Calculated properties

NaLuTe<sub>2</sub> (R-3m, no. 166) | r2SCAN+D3(BJ) | calculated band gap 1.62 eV